DFT results

* Bi₂Sb₂Se₃Te₃ in Cm, +1.12% shear strain between [001] and [010]: PET-OMAD-S+D3(BJ) (machine-learned potential) strain energy 0.243 meV per atom, shearing stress (τ) 0.256 GPa
* SbTe₃ in R3m: PBEsol average DOS within approximately ±0.2 eV of the Fermi level 0.638 states/eV per atom
* ZrNbW2N4 in Pmm2, -1% biaxial strain in the (001) plane: PBEsol average DOS within approximately ±0.2 eV of the Fermi level 0.250 states/eV per atom, strain energy 4.581 meV per atom, direction-averaged in-plane stress σip (positive for tension) -6.923 GPa
* La₂Y₂N₃F₃ in Pm: PBEsol enthalpy of formation -2.58 eV/atom